DFT results

| Formula | Symmetry | Case | Method | Electronic density of states near the Fermi level (within about 0.4 eV) [states/eV per atom] |
|---|---|---|---|---|
| ordered Ta₀.₅Nb₀.₅Si₂ | P2 | point defect W(Nb) (site 1 of 2), substituted fraction x = 1/6 | DFT (PBE) | 0.310 |